Computed values

Ag₂Cu₂EuGe₄Na (#21) | SevenNet-0 (machine-learned potential) | polycrystalline shear modulus in the Voigt-Reuss-Hill approximation: 16.98 GPa | Young's modulus E in the Hill approximation: 46.83 GPa | Poisson's ratio (Hill): 0.379 | speed of sound (longitudinal, polycrystalline): 3.574 km/s | transverse wave speed cT in a polycrystalline solid: 1.575 km/s | elastic Debye temperature θD: 196.3 K
Co3AuN (P-4m2) | MGGAC (remark: not the ground state; doubtful: the average over energy may be far from the value at the Fermi level itself, and can even change the other way) | electronic DOS in a window of about ±0.4 eV centered on the Fermi energy: 0.903 states/eV per atom
intermetallic FeRuZn₆ (#63), +2.25% shear strain between [010] and [001] | r²SCAN | average nearest-neighbor distance: 2.596 angstrom | min. Zn–1NN distance: 2.565 angstrom | distance from Zn to its farthest first-shell neighbor: 2.794 angstrom
rhombohedral Bi2Te3 (R-3m), +0.8% uniaxial strain along [0001] | rVV10 (remark: doubtful: the gap is so narrow that the bands may be inverted) | harmonic mean of the directional hole effective masses: 0.096 m0 [experiment: unstrained Bi2Te3 (R-3m): hole mass 0.2 m_e (300 K)]
intermetallic Sc₃Sn (#221) | MVS | reflectivity at 589 nm: 37.96 % | optical constant n at 589 nm: 2.900 | imaginary part of the refractive index at 589 nm: 1.868 | optical constant n at 193 nm: 1.846 | imaginary part of the refractive index at 193 nm: 2.147
alpha-arsenic(III) telluride, +1% uniaxial strain along [001] | r2SCAN+D3(BJ) | effective mass of electrons: 0.13 m0 [experiment: unstrained As2Te3 (C2/m): electron mass 0.36 m_e (300 K)]
intermetallic Ti₄Pd₃Pt (#42) | LDA | electronic DOS in a window of about ±0.2 eV centered on the Fermi energy: 1.173 states/eV per atom
zirconium gallium carbide (Zr₃GaC) (#221) | r²SCAN | formation energy per atom: -0.65 eV per atom
beryllium zinc selenide (BeZn₆Se₇) (#160) | r²SCAN | elastic Debye temperature θD: 294.4 K
intermetallic CaIr₂Sn₇ (#139) | PET-OMat-S (machine-learned potential) | compression modulus: 79 GPa
calcium rhodium germanide (CaRh₃Ge₂) (#191), -1% uniaxial strain along [0001] | GGA-PBEsol | total energy per atom referenced to zero strain: 1.251 meV atom⁻¹ | uniaxial stress σ (positive in tension): -2.444 GPa
H₄O₂SSeSi₂ (#7) | r2SCAN+D3(BJ) | calculated VBM–CBM gap: 3.47 eV